Hf2NbV5S12 in P1, +1.2% biaxial strain in the (001) plane
functional: r²SCAN
energy relative to the unstrained cell: 2.291 meV/atom
mean in-plane stress, positive in tension: 1.504 GPa

ordered Cd0.2Zn0.8S in R3m, [0001]–[11-20] shear strain: +5.4%
functional: GGA-PBEsol
energy relative to the unstrained cell: 4.497 meV/atom
shear stress: 1.315 GPa

t-zirconium oxide, +3% [100] uniaxial strain
functional: r²SCAN
energy relative to the unstrained cell: 7.052 meV/atom
uniaxial stress, positive in tension: 6.736 GPa

AuIrS2 in R-3m, +1% uniaxial strain along [0001]
functional: GGA-PBEsol
energy relative to the unstrained cell: 1.432 meV/atom
uniaxial stress, positive in tension: 2.453 GPa

GaAlB3N5 in R3m, +1.5% biaxial strain in the (0001) plane
functional: SevenNet-l3i5 (machine-learned potential)
energy relative to the unstrained cell: 6.602 meV/atom
mean in-plane stress, positive in tension: 8.588 GPa

RuIn3 in P42/mnm, +1.2% biaxial strain in the (110) plane
functional: PET-OMat-S (machine-learned potential)
energy relative to the unstrained cell: 3.088 meV/atom
mean in-plane stress, positive in tension: 1.767 GPa

Ga2AlN3 in Imm2, (001) plane strained biaxially by +2%
functional: GGA-PBEsol
energy relative to the unstrained cell: 6.796 meV/atom
mean in-plane stress, positive in tension: 4.856 GPa

tetragonal AGS, -1.2% [110] uniaxial strain
functional: r²SCAN
energy relative to the unstrained cell: 0.624 meV/atom
uniaxial stress, positive in tension: -0.774 GPa